Calculated properties

Task: estimate the r2SCAN+rVV10 result for AgPd2Te4 in P2/m, monoclinic.
Answer: CIELAB lightness L* 83, a* coordinate in CIELAB color space 1, CIELAB b* (+ yellow, − blue) 5 and metric chroma C*_ab 5